compound & symmetry & method & remark & energy of mixing from IrPdO4 and IrPtO4 in the Cmmm structure [meV/atom] \\
\hline
Ir2PdPtO8 & Immm, orthorhombic & r2SCAN & doubtful: the cell and its end members may not have kept one structure & 7.943 \\